Calculated properties

Ti2SnO6 (P-31m), (10-11) surface by r²SCAN+U+rVV10 => γ$_{surf}$ 1.20 J m-2
hexagonal Ti$_{6}$BeTe$_{2}$ (P-62m) by r2SCAN => magnetic moment 0.00 μB per atom